Computed values

Task: estimate the DFT-PBEsol result for CdAg2SiS3Te (Cm) (biaxially strained by +0.8% in the (001) plane).
Answer: mean electron effective mass 0.14 m_e